compound	symmetry	method	theoretical band gap [eV]
Li6NI3	I4/m	DFT-HSE06	3.6
Na3Fe2N4	P-1	DFT-r2SCAN	0.5
trigonal MgIn2S4	P3m1	HSE06 with spin-orbit coupling	0.5
monoclinic PdBr2	C2/c	G0W0 with spin-orbit coupling	2.1
tetragonal Be(BF4)2	P-4	DFT-r2SCAN	9.5
tetragonal NaLuO2	P4/mmm	DFT-HSE06	2.3
tetragonal ZnMn2Se4	I-4	DFT-r2SCAN	0.0
Sr(OH)F	Cm	DD-r²SCANH with spin-orbit coupling	9.5